Simulation summary

Q: What does GGA-PBEsol give for In2NAs (#156)?
A: The volume is 21.2 Å³ per atom.

Task: estimate the r²SCAN result for a W2VSi6(001) slab (#71) (slab thickness = 19.0 Å) (remark: doubtful: it includes the strain energy of another functional's geometry).
Answer: surface energy 2.98 J/m²

Q: What does GGA-PBEsol give for a slab cut parallel to the (10-10) plane of Hf (approx. thickness 11 Å, W instead of the outermost Hf)?
A: The work function is 4.71 eV.

Q: What does r²SCAN give for GaInSc2O6 (#146)?
A: The volume is 11.5 Å³ per atom.

Q: What does GGA-PBEsol give for a CoPtSi4(11-20) slab (#166) (slab thickness = 5.8 Å)?
A: The density of states within about 0.2 eV of the Fermi level is 0.464 states/eV per atom.

Experimentally, bulk BiSI (Pnma) has an optical gap of 1.64 eV (optical absorption).
Q: What does HSE06@PBE give for a (010)-oriented surface of demicheleite-(I) (BiSI) (slab thickness = 4.2 Å)?
A: The calculated band gap is 3.02 eV.

Q: What does GGA-PBEsol give for an ordered Sn0.5Ge0.5O2(100) slab (#65) (slab thickness = 6.5 Å)?
A: The electron affinity is 6.98 eV.

Q: What does GGA-PBE give for a nanosheet of TiSTe (remark: doubtful)?
A: The ionization energy is 5.11 eV.

Q: What does PET-OMat-S (machine-learned potential) give for a nanosheet of V2ZrHfS3Se5?
A: The formation energy is -1.06 eV per atom.

Q: What does GGA-PBEsol give for a yellow-phase PbCsI3(010) slab (slab thickness = 4.8 Å)?
A: The electron affinity is 2.89 eV.

Task: estimate the LDA result for TiNiSi (P4/nmm).
Answer: density of states within about 0.2 eV of the Fermi level 0.545 states/eV per atom

Task: estimate the LDA result for a neutral missing Y atom (V_Y) (site 2 of 3) in InSc4Y3N8 (#47) (supercell of 32 atoms) (remark: doubtful: the moment doesn't fit the electron count, so bands are partly filled on this k-mesh).
Answer: net spin moment of the cell 0.513 μB and largest spin moment on one atom 0.059 μB

Q: What does GGA-PBE give for the (100) surface of ZnSiO3 (C2/m) (17.8 Å film)?
A: The calculated smallest direct gap is 1.373 eV.

Q: What does LDA give for a NaCl-type CsI(110) slab (slab thickness = 10.8 Å) (remark: doubtful: it includes the strain energy of another functional's geometry)?
A: The surface energy is 0.20 J/m².

Task: estimate the GGA-PBEsol result for a Fe2Cr(001) slab (#69) (slab thickness = 17.8 Å) (remark: not the ground state).
Answer: magnetic moment 1.25 μB per atom

When the (110) surface of GaP (F-43m) is measured, the surface energy is 1.9 J/m² (zinc-blende, (110) face).
Q: What does r²SCAN give for a GaP(110) slab (slab thickness = 21.1 Å)?
A: The surface energy is 0.92 J/m².